DFT results

According to PBEsol, Mo₃N₄Ta₃ (No. 99) has a volume per atom of 11.4 Å3/atom.